Computed values

Crystal; Symmetry; Case; Functional; Remark; Result
Sc₂AlN₃; P3̄m1; V_Al×, 24 atoms per supercell, pure elements as reference; DFT-LDA; doubtful: it includes the strain energy of another functional's geometry; energy of formation 8.4 eV
SrHfNi₂Bi₂; R3m; -; revTPSS; -; DOS near E_F (about ±0.4 eV) 0.240 states/eV per atom
ilmenite-type NaNbO₃; -; (101̄1) surface, film thickness 8.9 Å; MACE-MPA-0 (machine-learned potential); -; E_surf 0.6 J/m²
ZrSi2-type HfSi₂; -; (001) surface, film thickness 3.6 Å; vdW-DF; doubtful: it includes the strain energy of another functional's geometry; E_surf 1.4 J/m²
WMoC2; Pmm2; neutral W vacancy, 32-atom cell, from the pure elements; r2SCAN meta-GGA; doubtful: it includes the strain energy of another functional's geometry; energy of formation 6.3 eV
InGaN2; I-42d; (110) surface, 3.4 Å film; RPBE; doubtful: it includes the strain energy of another functional's geometry; E_surf 1.1 J/m²
GeSi5N8; R-3m; neutral Si vacancy (4-fold site), 28-atom cell, from the pure elements; TPSS; doubtful: it includes the strain energy of another functional's geometry; energy of formation 10.0 eV
ZrSc₅VTe₂; Amm2; -; PET-MAD-S 1.6 (machine-learned potential); -; formation energy per atom -0.6 eV per atom
LaIrP; I4₁md; (110) surface, film thickness 5.8 Å; optB88-vdW; doubtful: it includes the strain energy of another functional's geometry; E_surf 1.3 J/m²
Cs₂SnBrCl₅; I4mm; -; GGA-PBEsol; -; "Hill shear modulus 6.17 GPa; isotropic Young's modulus in the Voigt–Reuss–Hill (VRH) scheme 15.62 GPa; ω_max(Γ) of the simulation cell 290.5 1/cm; mixing energy relative to Cs₂SnCl₆ and Cs₂SnBr₆ in the Fm3̄m structure 2.289 meV per atom; isotropic Poisson ratio (VRH) 0.265; longitudinal acoustic velocity (polycrystalline average) 2.269 km s⁻¹"
Ti₂CoCu; P2₁/m; -; GGA-PBEsol; -; calculated bandgap 0.0 eV
CsRbKScH6; F-43m; -; GGA-PBEsol; doubtful: it includes the strain energy of another functional's geometry; mixing energy relative to Rb₂KScH₆ and Cs₂KScH₆ in the Fm3̄m structure 0.608 meV per atom
ordered In₀.₅Ga₀.₅Sb; P3m1; -; GGA-PBEsol; -; bulk modulus B_0 46 GPa
Ca₂P; R3̄m; (112̄0) surface, film thickness 6.2 Å; GGA-PBE; -; calculated bandgap 0.0 eV
PbCdF4; R-3m; -; GGA-PBE; -; bulk modulus B_0 79 GPa
ordered Al₀.₅In₀.₅N; P4/mmm; -; rVV10; doubtful: it includes the strain energy of another functional's geometry; mixing energy relative to AlN and InN in the Fm3̄m structure 294.7 meV per atom